compound  space group  case  functional  remark  result  measured
PbSb2O6-type calcium metaantimonate  P-31m, no. 162  -4.5% biaxial strain in the (0001) plane  GGA-PBEsol  -  strain component in the direction normal to (0001) 4.854 %  -
CaGeF6  R-3m, no. 166  -  RPA@r2SCAN  -  formation energy from the elements -3.17 eV per atom  -
LiGaSSe  R3m, no. 160  -  optB88-vdW  doubtful: it includes the strain energy of another functional's geometry  formation energy from the elements -0.68 eV per atom  -
MgZnGe2O6  R3  -  LDA  -  bulk elastic modulus 199 GPa  -
Sc2InAlN4  Pm, no. 6  -  RPA@r2SCAN  -  formation energy from the elements -1.24 eV per atom  -
4H-Cu  P63/mmc  -  TM  -  DOS within ~0.2 eV of E_F 0.312 states/eV per atom; total energy with respect to the face-centered cubic phase 2.58 meV/atom  -
HfTiGe2  P2/m  -  r2SCAN+SOC  -  calculated bandgap energy 0.00 eV  -
Zr2CuP  Amm2, no. 38  -  r2SCAN+rVV10  -  DOS within ~0.2 eV of E_F 0.540 states/eV per atom; mean carrier speed at the Fermi energy 4.166 10⁵ m/s; unscreened plasma energy averaged over polarisation directions 3.942 eV; bulk resistivity × MFP, directional mean 13.94 10⁻¹⁶ Ω m²  -
BaSrSn2N4  I-4  -  HSE  -  calculated bandgap energy 2.27 eV  -
21R-silicon carbide  -  +3.6% uniaxial strain along [1-100], other dimensions held  GGA-PBEsol  -  lowest optical-branch frequency at the BZ center (negative for an imaginary mode) 120.8 cm^-1; one-third of the trace of the high-frequency dielectric tensor 7.287; n_∞ (orientational average) 2.700  unstrained SiC (phase not stated): electronic permittivity 6.7 (approximate); unstrained SiC (trigonal): refractive index 2.654 (293 K)
LaNbS4  I4_1/a, no. 88  -  TM  -  formation energy from the elements -1.42 eV per atom  -
HgIn4Sb4S  R3m  -  r2SCAN+D3(BJ)+SOC  -  atomic volume 32.9 A^3/atom  -
CsZnAs  P-6m2, no. 187  -  HSE  -  formation energy from the elements -0.52 eV per atom  -
CsKSn2O3  C2  -  GGA-PBEsol  -  ε_s 10.4  -
Ba2CaO3  C2/c  -  HSE  -  calculated lowest direct bandgap 4.541 eV  -
In2Ga2S3Se  P3m1, no. 156  -  r2SCAN+D3(BJ)  -  lowest optical-branch frequency at the BZ center (negative for an imaginary mode) 20.13 cm^-1  -